DFT results

| formula | system | method | remark | minimum Al–Ru bond length [Å] | longest Al-Ru bond distance [Å] | minimum bond distance r_min(Al–Al) [Å] | max. Al-Al bond distance [Å] | Al(surface)-C(adsorbate) bond distance [Å] |
|---|---|---|---|---|---|---|---|---|
| bare RuAl(110) surface | surface Al atom (bonded to 6 Ru and 4 Al, and to C of the adsorbate; level with the adsorbate-free surface's top heavy atom) beside reacted GaMe3 (split into CH3Ga (on Ru), CH3 (on Ru) and CH3 (on Al and Ru)), 1.00 nm⁻² coverage | r2SCAN+rVV10 | other products may be lower | 2.56 | 2.64 | 2.90 | 3.02 | 2.25 |